Formula & System & Theory & Remark & Energy of the crystal that it was cut from relative to the bulk monoclinic (P21/c) phase [meV per cation] \\
\hline
free-standing Hf$_{0.5}$Zr$_{0.5}$O$_{2}$ slab (parent phase: polar orthorhombic Pca21, orientation: (101), cation layers: 5) & [001] polar axis, Hf and Zr on alternating atomic planes, pristine surfaces & HSE06 on r2SCAN+rVV10 geometries & not checked against measurements & 66.5 \\
free-standing HfO$_{2}$ slab (parent phase: tetragonal P42/nmc, orientation: (110), cation layers: 2) & clean slab with symmetry constraints, indexed to a 3.6 × 3.6 × 5.2 Å bulk cell & r2SCAN on r2SCAN+rVV10 geometries & not checked against measurements & 147.5 \\